C (Fd-3m), indium on a lattice site, charge 0, spin 1/2, about C3v symmetry, nucleus: C with 4 C at 1.52 to 1.54 Å, 3.66 Å from the atom with the most spin, mean of 3 alike by HSE06 → ¹³C isotropic hyperfine parameter a_iso 6.68 MHz, b(¹³C) (where A∥ = a + 2b) 1.68 MHz, Voronoi spin population of the atom 0.011 electrons, local s-channel spin population (PAW-sphere projection) 0.001 electrons, p-projected spin magnetization within the atom's PAW sphere 0.007 electrons
H2O2-mediated oxidation of the silicon model compound SiH(SiH3)F–H at the Si–H bond in aqueous solution, 1 M etchant, +3 explicit H2O, multi-step oxidation by ωB97M-V/SMD//B3LYP-D4 (remark: this method missed its lab check) → free energy of activation ΔG_act (25 °C, max. rise from reactants or any prior minimum) 112.2 kJ mol⁻¹, log10 of the per-bond transition state theory rate in s⁻¹ at 25 °C in 1 M etchant -6.9, dilute-limit log k at 25 °C (k = second-order Eyring rate constant per bond in M⁻¹ s⁻¹) -6.9
Cl adatom on Si-terminated RhSi(011) (MnP type, b < a < c setting) with 15.2 F nm⁻² preadsorbed, A = 1.58 nm² by rev-vdW-DF2 (remark: the surface itself rearranges; the layer rearranges into a lower form than its reference; an adsorbed state may be short-lived; the layer has a lower arrangement that the search missed; may include a further rebuilding of the surface; the layer is metastable) → nearest-neighbour Cl_ads–Rh_surf distance 2.36 angstrom
hydroxylated anatase TiO2(001) surface with a terminal OH density of 4.7 nm⁻², reaction O-Ti(NMe2)3* + O3 → O-Ti(NMe2)2(NMeCH2-OOOH)* (oxidant's insertion; following O-H* + Ti(NMe2)4 → O-Ti(NMe2)3* + HNMe2; the grafted Ti is bonded to one O of the surface), surface supercell of 1.28 nm² by r2SCAN+rVV10 (remark: not checked against measurements; one determinant describes ozone poorly; the starting surface has a lower form) → apparent activation energy (TS relative to the separated reactants) -0.80 eV, reverse reaction barrier 1.74 eV
gas-phase dissociative ionization e⁻ + Hf(MeCp)(NMe2)2 → Hf(MeCp)(NMe2) + NMe2⁺ (rearranged) + 2 e⁻ by B2GP-PLYP-D3(BJ)//ωB97X-D3(BJ) (remark: not checked against measurements; a ground state's spin is unsure) → thermodynamic threshold energy at 0 K 9.81 eV
the reaction Hacac* → acac* + H* on Rh(100), Hacac: acetylacetone (enol), acac: acetylacetonate by harmonic transition-state theory on rev-vdW-DF2 (remark: this method missed its lab check on barriers) → log10 of the forward rate constant in s⁻¹ at 200 °C 5.4, log10 of the forward rate constant in s⁻¹ at 300 °C 6.9, log10 of the forward rate constant in s⁻¹ at 400 °C 7.9, log₁₀(k_−1/s⁻¹), reverse step, per site with θ = 1 for each reacting adsorbate, T = 300 °C 5.3, log10 of the reactive uptake coefficient per gas-surface collision at T = 300 °C 0.0
Ag on Nb's site in amorphous Ni60Nb40, mean over sites by r²SCAN (remark: a learned potential made the glass) → electrons lost by Ag according to Bader charge analysis -0.42 e, volume assigned to silver by Bader partitioning of the charge density 17.1 Å³, Ag magnetic moment 0 μ_B, separation of the silver atom from its closest neighbor 2.64 angstrom
wurtzite ZnO (P63mc), Au on Zn's site, charge +1, Au relaxed off the site by HSE06 (partly with r2SCAN force constants) + T-matrix (remark: not checked against measurements; the defect's scattering is probably a little low; a charged defect's resonance can depend on the cell's size) → lowest resonance frequency in phonon scattering from the phase shifts, including broad resonances 2.0 THz
zinc-blende GaP, hydrogen–vacancy defect pair (H(i)–Vac(P)), charge 0, atom: Ga with 3 P at 2.38 to 2.56 Å and 1 Ga at 2.81 Å, 2.0 Å from the defect by r2SCAN ΔSCF (remark: such values missed their lab check, which had only other elements; one k-point can split like atoms by about 0.3 eV) → Ga 2p core-electron binding energy shift (ΔCEBE) relative to the pristine lattice -0.29 eV, Ga 2p initial-state CLS vs. defect-free bulk -0.17 eV, final-state relaxation contribution to the Ga 2p BE shift from the perfect-lattice value -0.12 eV
alpha-quartz GeO2 (P3121), Y on Ge's site next to a vacancy of O, charge 0, spin 1/2, about C1 symmetry, nucleus: O with 2 Ge at 1.72 to 1.76 Å, 5.28 Å from the atom with the most spin by r2SCAN on HSE06 geometries (remark: this charge is never the stable one) → electric quadrupole interaction constant eQV_zz/h of O-17 -7.56 MHz, Voronoi spin population of the atom 0.006 electrons
sapphire (Al2O3), hydrogen–zinc defect pair (H(i)–Zn(Al)), charge +1, spin 1/2, about C1 symmetry, nucleus: Al with 6 O at 1.84 to 1.95 Å, 1.93 Å from the atom with the most spin by HSE06 (remark: the sign means little, as η is near 1) → aluminum-27 nuclear quadrupole coupling eQV_zz/h 3.65 MHz, electric field gradient asymmetry parameter 0.92
the reaction MoH2(EtCp)2* → MoH(EtCp)2* + H* on Mo(110) precovered with 9.1 CO per nm², 1.75 nm² cell by harmonic transition-state theory on r2SCAN+rVV10//rev-vdW-DF2 (remark: the same calculation in rev-vdW-DF2 missed its lab check on clean surfaces' barriers; an adsorbate's ring lies on the surface, and has nearly left its metal; an adsorbed state may be short-lived; may be too fast, as any rise to the separated fragments isn't counted) → log10 of the forward rate constant in s⁻¹ at 200 °C 9.6, log10 of the forward rate constant in s⁻¹ at 300 °C 10.2, log10 of the forward rate constant in s⁻¹ at 400 °C 10.7